Calculated properties

Crystal & Symmetry & Functional & Remark & Magnetization M [μB/atom] \\
\hline
MgSb$_2$O$_6$ & No. 136 & r2SCAN+rVV10 & - & 0.00 \\
BaScS2 & R-3m & r2SCAN & - & 0.00 \\
ordered Mg$_{0.6}$Cd$_{0.4}$S & No. 119 & r2SCAN & - & 0.00 \\
LiAl$_7$Ta$_{16}$O$_{48}$ & No. 69 & r2SCAN & the magnetic order is undecided & 0.00 \\
HfInB & No. 164 & r2SCAN+rVV10 & - & 0.00 \\
Sr$_2$P$_7$Br & No. 198 & r2SCAN & - & 0.00 \\
CaGa2O4 & Cmcm & r2SCAN & - & 0.00 \\
InIrO$_4$ & No. 65 & r2SCAN & - & 0.00 \\
Ag$_3$In$_2$(PO$_4$)$_3$ & No. 15 & r2SCAN+rVV10 & - & 0.00 \\
BaPbIn$_2$Ge$_8$N$_{14}$ & No. 143 & r2SCAN & - & 0.00 \\
NaCaSbO$_4$ & No. 14 & r2SCAN & - & 0.00 \\
Sb$_2$O$_3$ & No. 56 & r2SCAN & - & 0.00 \\
CuNi(CN)4 & Cmcm & r2SCAN+rVV10 & - & 0.00 \\
hexagonal InGaO$_3$ & No. 194 & PBEsol & - & 0.00 \\
Hf$_3$Pt$_4$ & No. 148 & r2SCAN & - & 0.00 \\
Bi$_3$Sb$_2$Cl$_{15}$ & No. 9 & r2SCAN+rVV10 & - & 0.00 \\
La$_4$SbO$_4$Cl$_2$ & No. 139 & r2SCAN+rVV10 & - & 0.00 \\
Nb$_7$V$_8$AsO$_{32}$ & No. 1 & r2SCAN+U & the magnetic order is undecided & 0.08 \\
Ti5Ta2N8 & R-3m & r2SCAN & - & 0.00 \\
Co$_2$GaSnGe & No. 156 & r2SCAN & - & 0.00 \\
Ga$_2$Ti$_{49}$O$_{25}$ & No. 156 & r2SCAN & - & 0.00 \\
Ba$_2$AlTaO$_6$ & No. 166 & HSE06 & - & 0.00 \\
Sr3Zn2Sc2As2O5 & I4/mmm & r2SCAN & - & 0.00 \\
TaS2 & Ama2 & r2SCAN+rVV10 & - & 0.00 \\
K$_7$NaSr$_8$PbSn$_7$HCl$_{38}$F & No. 1 & r2SCAN+rVV10 & - & 0.00 \\
Ti$_{20}$Ga$_9$Sn$_6$ & No. 193 & r2SCAN & - & 0.00 \\
MgNi2As2 & I4/mmm & r2SCAN+rVV10 & - & 0.00 \\
Na$_{15}$Mg$_4$Al$_7$Sn$_4$O$_{30}$ & No. 1 & r2SCAN & - & 0.00 \\
Tl$_2$S$_3$ & No. 156 & r2SCAN & - & 0.00 \\
ReGaSi & No. 129 & r2SCAN & - & 0.00 \\
YBe$_3$ & No. 166 & r2SCAN & - & 0.00 \\
InSbO4 & P4/m & r2SCAN & - & 0.00 \\